Task: estimate the rev-vdW-DF2 result for a single Ir adatom on bare Si(100), with buckled dimers (p(2×2)) (including any reaction with the surface) (remark: the same calculation in r2SCAN+rVV10 missed its lab check; it reacts with the surface, and a lower structure may well be missing).
Answer: energy released on adsorbing a free atom from vacuum (positive if exothermic) 7.44 eV